Calculated properties

CoCu2Ni (Cm) by SevenNet-l3i5 (machine-learned potential) => lowest optical phonon at the zone centre (negative if imaginary) 120.8 cm⁻¹
tetragonal HS (#92) by HSE03 => computed band gap 4.5 eV
cubic manganese aluminum boride (Mn3AlB) (#221), at 10 GPa by GGA-PBE (remark: doubtful) => spin polarisation near the Fermi level -39.06 %
trigonal GaBP2 (#156), +1% biaxial strain in the (0001) plane by GGA-PBEsol => energy relative to the unstrained cell 2.419 meV/atom, mean in-plane stress, positive in tension 2.460 GPa
In5P2As3 (Imm2), +1.5% biaxial strain in the (010) plane, other dimensions held by r²SCAN => mean distance to the nearest neighbour 2.613 Å, shortest distance from In to its first shell of neighbours 2.583 Å, longest distance from In to its first shell of neighbours 2.666 Å
orthorhombic hafnium platinum silicide (HfPtSi2) (#31), -3.6% biaxial strain in the (001) plane by rev-vdW-DF2 => density of states within about 0.2 eV of the Fermi level 0.327 states/eV per atom
orthorhombic barium bismuth tantalum oxide (Ba2BiTaO6) (#25), +3% uniaxial strain along [001] by GGA-PBE => energy relative to the unstrained cell 1.751 meV/atom, uniaxial stress, positive in tension 1.081 GPa
tetragonal K2CaNI (#123) by optB86b-vdW (remark: doubtful) => volume 30 Å³ per atom
orthorhombic Al5NP4 (#44) by GFN1-xTB (tight binding) => bulk modulus 72 GPa
cubic hafnium niobium carbide (Hf3NbC4) (#221), at 8 GPa by r²SCAN => volume 12 Å³ per atom
orthorhombic Ta3SbO10 (#25), -1.2% uniaxial strain along [001] by optB88-vdW => mean electron mass 0.61 electron masses
tetragonal intermetallic RuNiCuAl (#99), +1% uniaxial strain along [001] by GGA-PBE => density of states within about 0.2 eV of the Fermi level 0.971 states/eV per atom, mean Fermi velocity 2.632 10⁵ m/s
orthorhombic Ge2Si (#44) by HSE06@PBE => computed band gap 1.0 eV
tetragonal lead hafnium tin oxide (Pb2HfSnO6) (#123) by GGA-PBEsol (remark: doubtful) => hole mass (harmonic mean over directions) 1.686 m_e
rhombohedral ordered Si0.5Ge0.4Sn0.1 (#160) by GFN1-xTB (tight binding) => volume 24 Å³ per atom
cubic CuTi2S4, +2% biaxial strain in the (001) plane by r²SCAN => density 3.777 g/cm³, mean distance to the nearest neighbour 2.314 Å, shortest distance from Cu to its first shell of neighbours 2.263 Å, longest distance from Cu to its first shell of neighbours 2.263 Å, strain normal to the (001) plane -2.182 %
rhombohedral Na2SiMoO6 (#148) by GGA-PBE (remark: doubtful) => mean electron mass 0.72 electron masses
rhombohedral calcium zinc oxide (CaZn5O6) (#146) by GGA-PBEsol => volume 13 Å³ per atom
LiBaGaP2 (I-4m2), +1% uniaxial strain along [001] by GLLB-SC => mean electron mass 0.37 electron masses
monoclinic copper cadmium tin oxide (Cu2CdSnO4) (#12), -1.2% biaxial strain in the (100) plane by SevenNet-0+D3(BJ) (machine-learned potential) => volume 14 Å³ per atom
trigonal Ge2BiInS5 (#156) by GW (G0W0@PBE) => computed smallest direct gap 0.960 eV
orthorhombic ordered TiSi0.5Ge0.5 (#47) by GGA-PBE => volume 15 Å³ per atom
tetragonal tungsten oxide (WO3) (#129) by LDA => shear modulus (Hill average) 104.9 GPa, Young's modulus (Hill average) 269.6 GPa, energy relative to the P6/mmm structure -20.99 meV/atom, Poisson's ratio (Hill average) 0.285, longitudinal speed of sound in a polycrystal 7.044 km/s, transverse speed of sound in a polycrystal 3.864 km/s
WMoS2Se2 (P-6m2), +2% uniaxial strain along [1-100] by r2SCAN+rVV10 => volume 20 Å³ per atom